{"formula": "Ca₂TeF₂", "sg": "No. 139", "case": "temperature: 300 K", "xc": "r2SCAN meta-GGA", "lattice thermal conductivity along the a axis [W/m-K]": 4.5, "κL,b [W/m-K]": 4.5, "lattice thermal conductivity along [001] [W/m-K]": 3.0}
{"formula": "Ta3O7F", "sg": "Cmmm", "case": "electrons", "xc": "r²SCAN+SOC", "thermoelectric power at 900 K and a carrier density of 1e+18 cm⁻³ [μV/K]": -678, "thermoelectric power at 900 K and a carrier density of 1e+19 cm⁻³ [μV/K]": -480, "thermoelectric power at 900 K and a carrier density of 1e+20 cm⁻³ [μV/K]": -284, "thermoelectric power at 900 K and a carrier density of 1e+21 cm⁻³ [μV/K]": -111}
{"formula": "K₃EuV₂O₈", "sg": "No. 11", "xc": "r2SCAN meta-GGA", "F_vib(50 K) [meV atom⁻¹]": 60, "F_vib(100 K) [meV atom⁻¹]": 57, "F_vib(200 K) [meV atom⁻¹]": 42, "F_vib(298 K) [meV atom⁻¹]": 20, "F_vib(600 K) [meV atom⁻¹]": -87, "F_vib(1000 K) [meV atom⁻¹]": -284}
{"formula": "In₂SiF₆", "sg": "No. 69", "xc": "r²SCAN and r²SCAN+rVV10", "high-frequency dielectric constant ε∞": 3.32, "vibrational part of the static dielectric constant": 11.5, "optical refractive index": 1.82, "optical anisotropy Δn": 0.188, "optical reflectivity at photon energies below Eg": 0.085, "electronic polarizability αe [Å³ per formula unit]": 14.8}
{"formula": "Ti₂FeNiSb₂", "sg": "No. 160", "xc": "HSE06+SOC", "intrinsic carrier concentration ni at T = 900 K [cm^-3]": 1e+17}
{"formula": "BaCuSb", "sg": "No. 194", "case": "hole-type charge carriers", "xc": "r²SCAN+SOC", "remark": "The undoped crystal's own electrons and holes change the coefficient by 10 μV/K or more up to 10²⁰ per cm³ at 300 K, up to 10²⁰ at 600 K and up to 10²⁰ at 900 K, and the second set's often at heavier doping and lower temperature too. Those values, of which some even have their sign reversed, hang on the overlap, and on giving electrons and holes the same relaxation time. r2SCAN can close a real gap. HSE06 gives these bands no gap", "thermoelectric power at 600 K and a carrier density of 1e+18 cm⁻³ [μV/K]": -5, "thermoelectric power at 600 K and a carrier density of 1e+19 cm⁻³ [μV/K]": -1, "thermoelectric power at 600 K and a carrier density of 1e+20 cm⁻³ [μV/K]": 37, "thermoelectric power at 600 K and a carrier density of 1e+21 cm⁻³ [μV/K]": 36}
{"formula": "NiPt(BO₃)₂", "sg": "No. 148", "case": "temperature: 300 K", "xc": "r²SCAN+U", "κph [W/m-K]": 31, "lattice thermal conductivity κl in the absence of isotopic disorder [W/m-K]": 31, "κph with boundary scattering for 100 nm grains [W/m-K]": 14, "phonon thermal diffusivity [mm²/s]": 11, "CV [MJ/(m³ K)]": 2.76, "Cv-weighted anharmonic phonon linewidth as % of frequency": 0.79}
{"formula": "CdBeSe₂", "sg": "No. 33", "xc": "r2SCAN meta-GGA", "remark": "signs depend on the cell's orientation", "piezoelectric charge coefficient d15 [pC/N]": 4.6, "piezoelectric charge coefficient d24 [pC/N]": 2.6, "piezoelectric charge coefficient d31 [pC/N]": 0.9, "piezoelectric charge coefficient d32 [pC/N]": 1.4, "piezoelectric charge coefficient d33 [pC/N]": -1.7}